Calculated properties

Within MACE-MPA-0 (machine-learned potential), Rh₂CuAl₅ [No. 6] is found to have a bulk modulus of 136 GPa. Within GGA-PBEsol, In₄NP₂As [No. 25] is found to have a bulk modulus of 74 GPa. Within GGA-PBEsol, Ba₄ZnCuO₆ [No. 12] is found to have a net moment of 0.08 μB/atom. Ba₂HgO₂Cl₂ [No. 12] was studied in GGA-PBEsol, where its energy of formation equals -2.15 eV/atom.